First-principles data

When MgGaAlTeSe3 (space group P1) is calculated with r²SCAN+rVV10, the effective mass of holes at an angle of 2° to [11−1] is 0.61 m₀, the effective mass of holes at an angle of 13° to [111] is 1.9 m₀ and the effective mass of holes at an angle of 6° to [1−10] is 6.2 m₀.
When HgPdBr6 (space group C2/m) is calculated with r²SCAN + spin-orbit coupling, the r2SCAN+SOC band gap is 0.49 eV.